First-principles data

Ni on Ge's site at the perfect screw dislocation in Ge (space group Fd-3m) (Burgers vector 1/2⟨110⟩, line along ⟨110⟩, core structure: glide set, reconstructed with a double period, one defect per 16.1 Å of line) was studied in r2SCAN meta-GGA (remark: this method missed its lab check in Si), where its segregation energy to the dislocation for charge state 0, sign chosen so that positive means attraction equals 1.03 eV.
Within r2SCAN meta-GGA, Cl substituting for C at the Si-core basal-plane 90° Shockley partial in carborundum (space group P6<sub>3</sub>mc, hexagonal) (4H polytype, Burgers vector 1/3⟨1-100⟩, line along ⟨11-20⟩, glide plane (0001), core structure: glide set, with the single-period reconstruction, one defect per 12.3 Å of line) (remark: this method missed its lab check in Si) is found to have a binding energy to the dislocation (positive = attractive) at a Fermi level 0.51 eV above the VBM of 1.48 eV and a binding energy to the dislocation (positive = attractive) at a Fermi level 2.07 eV above the VBM of 2.67 eV.
Within DFT (PBEsol), Ru replacing W at a ⟨100⟩ dislocation of edge character in wolfram (space group Im-3m, cubic) (Burgers vector b = ⟨100⟩, ξ = ⟨011⟩, glide on (011), linear defect density of 1 per 8.9 Å) (remark: the same calculation in r2SCAN missed its lab check) is found to have a binding energy to the dislocation (positive = attractive) of 1.61 eV.
90° Shockley partial dislocation with an Ag interstitial in elemental silicon (space group Fd-3m, cubic) (Burgers vector 1/6⟨112⟩, line along ⟨110⟩, glide plane (111), core structure: glide set, with the single-period reconstruction, one defect per 15.4 Å of line) was studied in HSE06 on r2SCAN geometries (remark: the same calculation in r2SCAN missed its lab check; the clean core has a lower form, which was corrected for), where its binding energy to the dislocation (positive = attractive) at a Fermi level 0.1 eV above the VBM equals 1.00 eV and its binding energy to the dislocation (positive = attractive) at a Fermi level 0.98 eV above the VBM equals 1.15 eV.
Within r2SCAN meta-GGA, Ni on In's site at the P core of the Lomer edge dislocation in InP (space group F-43m) (Burgers vector 1/2⟨110⟩, line along ⟨110⟩, glide plane (001), core structure: 5/7 ring, one defect per 16.7 Å of line) (remark: this method missed its lab check in Si; the crystal between the cell's cores is strongly sheared) is found to have a segregation energy to the dislocation for charge state 0, sign chosen so that positive means attraction of 0.81 eV.
Na_Zn at an (a+c)-type threading mixed dislocation in zinc monoxide (space group P6<sub>3</sub>mc, hexagonal) (b = 1/3⟨11-23⟩, line direction [0001], slip plane (1-100), lowest-energy core found, one defect every 10.4 Å along the line) was studied in HSE06 on r2SCAN geometries (remark: the same calculation in r2SCAN missed its lab check in Si; may not be converged with the cell's size), where its segregation energy to the dislocation for charge state -1, sign chosen so that positive means attraction equals 0.75 eV.
The As vacancy at the perfect screw dislocation in GaAs (space group F-43m) (Burgers vector 1/2⟨110⟩, line along ⟨110⟩, core structure: glide set, reconstructed with a double period, one defect per 16.0 Å of line) was studied in HSE06 on r2SCAN geometries (remark: the same calculation in r2SCAN missed its lab check in Si), where its binding energy to the dislocation (positive = attractive) for a mid-gap Fermi level, charge state -1 at the core and +1 in the bulk equals 2.08 eV, its segregation energy to the dislocation for charge state +1, sign chosen so that positive means attraction equals 1.78 eV, its segregation energy to the dislocation for charge state -1, sign chosen so that positive means attraction equals 2.31 eV and its segregation energy to the dislocation for charge state -3, sign chosen so that positive means attraction equals 2.32 eV.
Nitrogen on the sulfur site at the undissociated screw dislocation in zinc monosulfide (space group F-43m, cubic) (Burgers vector 1/2⟨110⟩, line along ⟨110⟩, core structure: shuffle set, in the middle of a six-membered ring, one defect per 15.2 Å of line) was studied in r2SCAN meta-GGA (remark: this method missed its lab check in Si), where its segregation energy to the dislocation for charge state -1, sign chosen so that positive means attraction equals 0.25 eV and its segregation energy to the dislocation for charge state 0, sign chosen so that positive means attraction equals 0.33 eV.
Within HSE06 on r2SCAN geometries, interstitial Cu at the core of the 30° Shockley partial dislocation with P core atoms in gallium monophosphide (space group F-43m, cubic) (Burgers vector 1/6⟨112⟩, line along ⟨110⟩, glide plane (111), core structure: glide set, with its core atoms paired along the line, one defect per 15.4 Å of line) (remark: the same calculation in r2SCAN missed its lab check in Si; includes the potential of a charged line, which depends on the cell) is found to have a binding energy to the dislocation (positive = attractive) at a Fermi level 0.36 eV above the VBM of 0.03 eV and a binding energy to the dislocation (positive = attractive) at a Fermi level 1.34 eV above the VBM of 1.83 eV.
Within r2SCAN meta-GGA, Si substituting for Sb at the Sb core of a 90° Shockley partial in gallium(III) antimonide (space group F-43m, cubic) (Burgers vector 1/6⟨112⟩, line along ⟨110⟩, glide plane (111), core structure: glide set, with the double-period reconstruction, one defect per 17.3 Å of line) (remark: this method missed its lab check in Si; includes the potential of a charged line, which depends on the cell) is found to have a segregation energy to the dislocation for charge state -1, sign chosen so that positive means attraction of 0.37 eV.
Within HSE06 on r2SCAN geometries, Fe on B's site at the B core of the 30° Shockley partial in BAs (space group F-43m) (Burgers vector 1/6⟨112⟩, line along ⟨110⟩, glide plane (111), core structure: glide set, with its core atoms paired along the line, one defect per 13.5 Å of line) (remark: the same calculation in r2SCAN missed its lab check in Si) is found to have a binding energy to the dislocation (positive = attractive) for a mid-gap Fermi level, charge state 0 at the core and -1 in the bulk of 0.98 eV, a segregation energy to the dislocation for charge state +1, sign chosen so that positive means attraction of 1.76 eV, a segregation energy to the dislocation for charge state 0, sign chosen so that positive means attraction of 1.33 eV and a segregation energy to the dislocation for charge state -1, sign chosen so that positive means attraction of 0.68 eV.
Ga replacing Ta at a ⟨100⟩ dislocation of edge character in elemental tantalum (space group Im-3m, cubic) (Burgers vector b = ⟨100⟩, ξ = ⟨011⟩, glide on (011), linear defect density of 1 per 9.3 Å) was studied in r2SCAN on PBEsol geometries (remark: this method missed its lab check), where its binding energy to the dislocation (positive = attractive) equals 1.58 eV.
Within r2SCAN on PBEsol geometries, interstitial He at the 1/2⟨110⟩ 60° dislocation in Pt (space group Fm-3m) (Burgers vector 1/2⟨110⟩, line along ⟨110⟩, glide plane (111), one defect per 8.3 Å of line) (remark: this method missed its lab check in other metals) is found to have a binding energy to the dislocation (positive = attractive) of 2.48 eV.
Within r2SCAN meta-GGA, Zn on Ga's site at the threading edge (a-type) dislocation in GaN (space group P63mc) (Burgers vector 1/3⟨11-20⟩, line along [0001], glide plane (1-100), core structure: 5/7 ring, one defect per 10.4 Å of line) (remark: this method missed its lab check in Si) is found to have a binding energy to the dislocation (positive = attractive) at a Fermi level 1.14 eV above the VBM of 1.21 eV and a binding energy to the dislocation (positive = attractive) at a Fermi level 1.99 eV above the VBM of 0.52 eV.
Ni on Al's site at the threading mixed (a+c) dislocation in AlN (space group P63mc) (Burgers vector 1/3⟨11-23⟩, line along [0001], glide plane (1-100), lowest core structure found, one defect per 10.0 Å of line) was studied in HSE06 on r2SCAN geometries (remark: the same calculation in r2SCAN missed its lab check in Si; may not be converged with the cell's size), where its binding energy to the dislocation (positive = attractive) at a Fermi level 1.35 eV above the VBM equals 1.77 eV and its binding energy to the dislocation (positive = attractive) at a Fermi level 4.15 eV above the VBM equals 2.32 eV.
Within r2SCAN meta-GGA, C-site Ge at a full 60° dislocation in carbon (space group Fd-3m, cubic) (Burgers vector 1/2⟨110⟩, line along ⟨110⟩, glide plane (111), core structure: glide set, with a 5/7 ring and its core atoms paired along the line, one defect per 10.1 Å of line) (remark: this method missed its lab check in Si) is found to have a binding energy to the dislocation (positive = attractive) at a Fermi level 0.06 eV above the VBM of 4.94 eV and a binding energy to the dislocation (positive = attractive) at a Fermi level 3.38 eV above the VBM of 5.46 eV.
Substitutional Zr on the Ag site at the 1/2⟨110⟩ edge dislocation in metallic silver (space group Fm-3m, cubic) (b = 1/2⟨110⟩, ξ ∥ ⟨112⟩, (111) glide plane, defect repeated periodically every 9.9 Å along the line) was studied in RPBE on PBEsol geometries (remark: the same calculation in r2SCAN missed its lab check), where its binding energy to the dislocation (positive = attractive) equals 0.03 eV.
Substitutional Au on the Al site at the Sb-core 90° Shockley partial in aluminium antimonide (space group F-43m, cubic) (Burgers vector 1/6⟨112⟩, line along ⟨110⟩, glide plane (111), core structure: glide set, with the double-period reconstruction, one defect per 17.5 Å of line) was studied in r2SCAN meta-GGA (remark: this method missed its lab check in Si; includes the potential of a charged line, which depends on the cell), where its binding energy to the dislocation (positive = attractive) at a Fermi level 0.31 eV above the VBM equals 1.10 eV and its binding energy to the dislocation (positive = attractive) at a Fermi level 0.77 eV above the VBM equals 1.22 eV.